First-principles data

At the rev-vdW-DF2 level, Mo((CH3)3CN)2(N(CH3)2)2 adsorbed on Mo(110) precovered with 9.1 H per nm² (in-plane cell area 1.75 nm²) shows a shortest Mo-Mo bond length at the adsorbate/surface interface of 2.66 angstrom, a nearest-neighbour N_ads–Mo_surf distance of 1.96 angstrom, a carbon–carbon bond length in the adsorbate of 1.54 angstrom, a longest molybdenum-nitrogen bond length in the adsorbate of 2.19 angstrom and a longest carbon-nitrogen bond length in the adsorbate of 1.49 angstrom.
At the rev-vdW-DF2 level, MoO(HCl)(NH2)Cl on Mo/N-terminated β-Mo2N(001) (remark: some starts fell apart, so it may be short-lived) shows a shortest Mo-Mo bond length at the adsorbate/surface interface of 2.66 angstrom, a nearest-neighbour Cl_ads–Mo_surf distance of 2.51 angstrom, a nearest-neighbour N_ads–Mo_surf distance of 2.12 angstrom, a nearest-neighbour O_ads–Mo_surf distance of 2.03 angstrom, a longest molybdenum-chlorine bond length in the adsorbate of 2.80 angstrom and a Cl-H bond length of the adsorbed species of 1.30 angstrom.
At the rev-vdW-DF2 level, Mo(OH) adspecies on the Si termination of Mo3Si(110) shows a shortest Mo-Mo bond length at the adsorbate/surface interface of 2.42 angstrom, a nearest-neighbour Mo_ads–Si_surf distance of 2.56 angstrom, a Mo-O bond length of the adsorbed species of 1.90 angstrom and an O-H bond length of the adsorbed species of 0.97 angstrom.
At the rev-vdW-DF2 level, MoOBr3 bound to the silicon-terminated (10-11) face of hexagonal-phase MoSi2 (remark: the surface itself rearranges; some starts fell apart, so it may be short-lived) shows a shortest Mo-Mo bond length at the adsorbate/surface interface of 2.52 angstrom, a nearest-neighbour Mo_ads–Si_surf distance of 2.57 angstrom, a nearest-neighbour Br_ads–Si_surf distance of 2.35 angstrom, a nearest-neighbour O_ads–Si_surf distance of 1.73 angstrom, a nearest-neighbour O_ads–Mo_surf distance of 2.14 angstrom and a longest molybdenum-bromine bond length in the adsorbate of 2.87 angstrom.